Simulation summary

HfNi$_{4}$As$_{2}$, thin (001)-oriented layer, about 8 Å thick (on the ordered crystal's own axes) by GGA-PBE → E$_{vac}$ − E$_{F}$ 4.58 eV
SrCa$_{2}$MgPb$_{2}$ (Pmn2$_{1}$), (100) surface plane, 7.6 Å film by GGA-PBEsol (remark: doubtful: the gap is so narrow that the bands may be crossed or inverted) → calculated VBM–CBM gap 0.05 eV